Within LAK, Si<sub>2</sub>CGe [No. 8] is found to have a density of states within about 0.4 eV of the Fermi energy of 0.056 states/eV per atom.

GaFeMn<sub>2</sub> [No. 225] was studied in rVV10, where its density of states within about 0.2 eV of the Fermi energy equals 1.104 states/eV per atom, its average Fermi velocity equals 1.380 10⁵ m/s, its spin polarization around the Fermi energy equals 37.21 % and its largest on-site spin moment equals 2.543 μ_B.

Within DFT (PBEsol), ordered Hf<sub>0.5</sub>Ti<sub>0.5</sub>Ni<sub>4</sub> [No. 83] is found to have a bulk modulus K of 206 GPa.

The (11-20) surface of IrRhCoNi [R3m] (5.3 Å film) was studied in HSE06 hybrid DFT, where its magnetic moment equals 1.33 μ_B/atom.

Neutral V<sub>Cd</sub> (site 2 of 2) in Zn<sub>3</sub>Cd<sub>2</sub>Mg<sub>3</sub>O<sub>8</sub> [No. 6] (supercell of 32 atoms) was studied in HSE06 hybrid DFT (remark: doubtful), where its calculated largest energy gap near the Fermi level equals 1.254 eV.

Within HSE06 hybrid DFT, the (101) surface plane of FePdOTe [No. 129] (t<sub>film</sub> = 3.5 Å) (remark: doubtful: the cells may differ in a second way, such as a distortion that only some of them made, so their differences needn't come from the stated change) is found to have a density of states within about 0.2 eV of the Fermi energy of 0.347 states/eV per atom, a spin polarization around the Fermi energy of 15.11 % and a largest on-site spin moment of 3.206 μ_B.

Within r²SCAN-L, D0c AlPt<sub>3</sub> is found to have a density of states within about 0.4 eV of the Fermi energy of 0.537 states/eV per atom.

Within PBEsol+U, Er<sub>Cd</sub> in rock-salt cadmium selenide (1/16 substitution) (remark: doubtful) is found to have a density of states within about 0.4 eV of the Fermi energy of 0.230 states/eV per atom and a spin polarization around the Fermi energy of -55.97 %.

MnZnAc<sub>2</sub>O<sub>6</sub> [No. 12] was studied in optPBE-vdW, where its largest on-site spin moment equals 2.672 μ_B.

Within r2SCAN meta-GGA, InGa3AsSb3 [Cm] is found to have a lattice constant a of 6.235 Å, a lattice parameter b of 5.539 Å and a unit cell dimension c of 10.85 Å.

Within rev-vdW-DF2, neutral V<sub>Sn</sub> (site 2 of 2) in SnTiS<sub>4</sub> [No. 156] (supercell of 36 atoms) (remark: doubtful: the moment doesn't fit the electron count, so bands are partly filled on this k-mesh) is found to have a cell spin magnetic moment of 0.750 μ_B and a largest on-site spin moment of 0.088 μ_B.

Te<sub>As</sub> (site 2 of 3) in Al<sub>2</sub>Ga<sub>5</sub>PAs<sub>6</sub> [No. 119] (1/12 substitution) was studied in HSE06 hybrid DFT (remark: doubtful: it includes the strain energy of another functional's geometry), where its ΔE<sub>sub</sub> equals 1.49 eV.

A (100)-oriented slab of Ir<sub>2</sub>SrSi<sub>2</sub> (with a thickness of about 8 Å, orientation given in the ordered crystal's own axes) was studied in HSE06 hybrid DFT, where its density of states within about 0.2 eV of the Fermi energy equals 0.433 states/eV per atom.

Ga5P2As2Sb [C2] was studied in DFT (PBEsol) (remark: without LO-TO splitting), where its highest Γ-point phonon frequency equals 355 1/cm.

Within r2SCAN meta-GGA, the (0001) surface plane of Rh<sub>3</sub>Ta [No. 194] (t<sub>film</sub> = 6.6 Å) is found to have an avg. NN distance r<sub>NN</sub> of 2.648 Å, a separation of the film's two opposite outermost atomic planes of 4.369 Å and a shortest interatomic distance of 2.615 Å.

Within PET-OMat-S+D3(BJ) (machine-learned potential), ordered HfSe<sub>1.25</sub>S<sub>0.75</sub> [No. 6] is found to have a formation enthalpy of -1.47 eV per atom.

Within HSE12, Ca2Ir2O7 [I41/amd] is found to have a density of states within about 0.4 eV of the Fermi energy of 0.313 states/eV per atom.

Sb substituting for Mg (site 2 of 2) in Mg2ZnS3 [Cc] (1 in 12) was studied in r2SCAN meta-GGA, where its cell spin magnetic moment equals 1 μ_B and its largest on-site spin moment equals 0.331 μ_B.

Cu<sub>2</sub>Y<sub>3</sub>GdO<sub>8</sub> [No. 38] was studied in HSE06 hybrid DFT (remark: doubtful), where its magnetic moment equals 0.50 μ_B/atom.

Within PBEsol+DMFT, neutral V<sub>Ru</sub> in GaFe<sub>2</sub>Ru [No. 216] (supercell of 32 atoms) is found to have a largest long-lived d-shell local moment in the paramagnetic state of 2.548 μ_B and a maximum instantaneous local moment of a d shell of 2.778 μ_B.

Within HISS, the (110) surface plane of La<sub>4</sub>SbSe<sub>2</sub>S [No. 74] (t<sub>film</sub> = 9.1 Å) is found to have a work function of 2.53 eV.

Zn<sub>3</sub>Cu<sub>2</sub>MgO<sub>6</sub> [No. 157] was studied in MVS, where its magnetic moment equals 0.17 μ_B/atom.

Within DFT (PBEsol), Ag<sub>Pt</sub> (site 3 of 5) in BiPt<sub>12</sub>Mg<sub>3</sub> [No. 123] (1/24 substitution) is found to have a density of states within about 0.4 eV of the Fermi energy of 0.627 states/eV per atom.

Within r2SCAN meta-GGA, the (100) surface plane of CrMoW [No. 129] (t<sub>film</sub> = 7.6 Å) is found to have a surface energy of 3.63 J m⁻².

Within HSEsol+SOC, Ca<sub>Li</sub> in RuLiO<sub>3</sub> [No. 167] (1/8 substitution) (remark: doubtful: a missing or small moment may come from starting with too little spin, or none) is found to have a density of states within about 0.4 eV of the Fermi energy of 0.269 states/eV per atom.

Mo<sub>Cu</sub> in orthorhombic copper germanium selenide [No. 44] (with 25% molybdenum) was studied in r²SCAN+rVV10, where its density of states within about 0.4 eV of the Fermi energy equals 0.308 states/eV per atom.

Within PET-OMat-S (machine-learned potential), Ca10InHg5 [Cmmm] (close pair) is found to have a pair interaction energy E<sub>int</sub> (negative values indicate attraction) of -0.015 eV.

CoRu<sub>3</sub> [No. 194] was studied in r2SCAN meta-GGA, where its density of states within about 0.2 eV of the Fermi energy equals 0.899 states/eV per atom.

Within r2SCAN meta-GGA, the (100) surface of CaAuInGa [C2/m] (10.4 Å film) is found to have a work function of 3.17 eV.

Within HSE06 hybrid DFT, NbW3Co8 [P-4m2] is found to have a calculated band gap E<sub>g</sub> of 0.00 eV.

Within HSE06 hybrid DFT, HfAl<sub>6</sub>MgN<sub>8</sub> [No. 12] is found to have a calculated largest energy gap near the Fermi level of 2.409 eV and a calculated E<sub>gap</sub> (HOMO-LUMO) of 2.409 eV.

Within r2SCAN meta-GGA, P<sub>Se</sub> (site 2 of 3) in Zn<sub>5</sub>CdSe<sub>3</sub>Te<sub>3</sub> [No. 8] (1/9 substitution) is found to have a lattice constant a of 15.70 Å, a lattice parameter b of 4.193 Å, a unit cell dimension c of 9.969 Å, a mean dopant–neighbour distance over the 4 closest atoms of 2.387 Å and a per-atom volume change ΔV/V<sub>0</sub> of -0.763 %.